First-principles data

r2SCAN meta-GGA run on GaAlN2 (Pmm2) finished: atomic volume = 10.9 Å³ per atom